Simulation summary

MS0 predicts that the (100) surface of SrHF [P4/nmm] (14.3 Å film) has an electron affinity of 0.58 eV. PBEsol gives the (110) surface of BaVSn2F8 [P-1] (10.4 Å film) (remark: doubtful: the k-mesh, or the interpolation on it, may be too coarse) a net magnetization of 0.21 μB per atom. SevenNet-l3i5 (machine-learned potential) predicts that a phosphorus substitutional on oxygen (PO) (site 5 of 5) in triclinic H2CuSeO5 [P-1] (1 of 20 replaced) has a ΔE_sub of 2.65 eV. r2SCAN gives a neutral Zn-on-Mg antisite (site 4 of 4) in Mg4CdZn3O8 [P3m1] (48-atom cell) a calculated widest DOS gap near the Fermi level EF of 1.199 eV and a calculated highest occupied to lowest unoccupied eigenvalue gap of 1.199 eV. PBEsol predicts that cubic Cu12PtNi3 [Im-3m] has a V/N of 11.4 A^3/atom. r2SCAN predicts that orthorhombic ZnCd2Se3 [Cmc21] has a V/N of 26.7 A^3/atom. PBEsol predicts that tetragonal ordered Mg0.5Zn0.5Rh2Ga [P4/mmm] has an electronic density of states near the Fermi level (within about 0.4 eV) of 0.328 states/eV per atom. r2SCAN predicts that a (10-10) film of Al2In3Ti3 (slab thickness of about 13 Å, indexed in the ordered cell, Al atoms nearest the surface replaced with Sn) has an electronic density of states near the Fermi level (within about 0.2 eV) of 0.626 states/eV per atom. MACE-MPA-0 (machine-learned potential) gives the (0 0 1) surface plane of monoclinic TiAl2PbO6 [C2/c] (thickness t = 11.1 Å) a surface formation energy of 0.77 J/m². HSEsol gives the (0 0 1) surface plane of tetragonal Co8Ir [I4/mmm] (thickness t = 5.3 Å) a calculated E_gap of 0.00 eV. SevenNet-0 (machine-learned potential) predicts that tetragonal Al4RhY2Ge2 [I4/mmm] has a bulk modulus K of 88 GPa. MS-PBEl gives hexagonal In2MnZr6 [P-62m] an electronic density of states near the Fermi level (within about 0.4 eV) of 1.093 states/eV per atom. PET-OMat-S (machine-learned potential) gives the (100) surface of UCuBi2 [P4/nmm] (4.5 Å film) (remark: not the ground state) a surface formation energy of 0.51 J/m². HSE06 gives a (110) film of SnCa3Se4 (slab thickness ca. 12 Å, Miller indices {100} in the underlying cubic lattice, Zn substitution at the outermost Ca positions) (remark: doubtful: the k-points may have missed a band edge, or a crossing of bands) an ionization potential of 5.50 eV. r2SCAN gives the (11-20) surface plane of trigonal Cu3NiSr2Si2 [P3m1] (thickness t = 8.1 Å) a work function φ of 3.33 eV. r2SCAN predicts that the (1 0 0) surface plane of tetragonal Al2Hf3 [P42/mnm] (thickness t = 3.7 Å) has an electronic density of states near the Fermi level (within about 0.2 eV) of 1.149 states/eV per atom. HSE06+D3 gives monoclinic Sb2STe2 [P2/m] a calculated E_gap of 0.46 eV. rMS-RPBEl gives the (1 1 0) surface plane of rutile VO2 (thickness t = 12.8 Å) an electronic density of states near the Fermi level (within about 0.2 eV) of 0.279 states/eV per atom, a spin polarization around the Fermi energy of 100 % and a largest local magnetic moment (spin contribution) of 1.305 μ_B. MACE-MPA-0 (machine-learned potential) gives orthorhombic IrLu4La2Te2 [Amm2] a bulk modulus K of 60 GPa. TM gives a neutral vacancy on the tungsten sublattice (VW) (site 2 of 2) in monoclinic Mo3W4 [C2/m] (28-atom host supercell) an electronic density of states near the Fermi level (within about 0.4 eV) of 0.561 states/eV per atom. PBEsol predicts that a manganese substitutional on cobalt (MnCo) in tetragonal CoIrMo2 [P4/mmm] (1 of 8 replaced) has a ΔE_sub of 0.26 eV. r2SCAN predicts that a cobalt substitutional on palladium (CoPd) in tetragonal AlPdPt6 [P4/mmm] (1 of 4 replaced) has an a of 3.906 Å, a c-axis lattice parameter of 7.795 Å, an average distance from the dopant site to its 12 nearest neighbors of 2.753 Å and a relative change in volume per atom of -0.490 %. AM05 predicts that a neutral vacancy on the rhodium sublattice (VRh) in rhombohedral Al3RhCa2 [R-3m] (24-atom supercell, elemental reference states) (remark: doubtful: it includes the strain energy of another functional's geometry) has a formation energy E_f of 2.31 eV. HSE06 gives Zn substituting for Ni (site 3 of 4) in CaY3Ni8 [Cm] (1 in 24) a ΔE_sub of -0.28 eV.